Within DFT-HSE06, monoclinic Hf₀.₅Zr₀.₅O₂ of space group P21/c doped with La (12.5% of cation sites) and Ti (6.25% of cation sites), compensated by vacancies on 3.12% of O sites (stress-free, Hf₁₃Zr₁₃La₄Ti₂O₆₂ SQS supercell, one configuration) (remark: not checked against measurements) is found to have a shortest pseudocubic lattice parameter of 5.184 Å, an intermediate edge length of the pseudocubic cell of 5.207 Å and a largest pseudocubic lattice parameter of 5.360 Å.
Within ωB97M-V/SMD//B3LYP-D4 with no outer waters, [Hg(C₆H₅N₃)(H₂O)₅]2+ in water (distorted octahedral, singlet, ligand bound by 1 ring N, protonated at ring N; ligand, in any protonation state: benzotriazole) is found to have an E_HOMO of -9.453 eV, a LUMO eigenvalue (state may have diffuse character) of -0.058 eV, an implicit solvation energy of -805.4 kJ mol⁻¹ and a dipole moment about the center of mass of 6.48 D.
An ordered monolayer of the alkyne C10H18 (Si-H* + R-C≡CH → Si-CH=CHR*, R = octyl) on H-terminated Si(110) (one H per surface Si atom) (packing density 3.19 molecules/nm², 2 per supercell) was studied in r²SCAN+rVV10 on rev-vdW-DF2 geometries (remark: this kind of calculation missed its lab check; such changes were mostly too negative), where its vacuum level shift ΔE_vac on coating, excluding band bending equals -0.78 eV.
Within G0W0@ωB97X-D3(BJ)//ωB97X-D3(BJ), gaseous AlH(NiPr2) (name: (diisopropylamido)hydridoaluminium) (remark: not checked against measurements) is found to have an EB of occupied level 13 (numbered from the HOMO, degenerate levels grouped) of 14.2 eV, an EB of occupied level 14 (numbered from the HOMO, degenerate levels grouped) of 14.7 eV, an EB of occupied level 15 (numbered from the HOMO, degenerate levels grouped) of 14.9 eV, an EB of occupied level 16 (numbered from the HOMO, degenerate levels grouped) of 15.6 eV, an EB of occupied level 17 (numbered from the HOMO, degenerate levels grouped) of 16.5 eV and an EB of occupied level 18 (numbered from the HOMO, degenerate levels grouped) of 18.2 eV.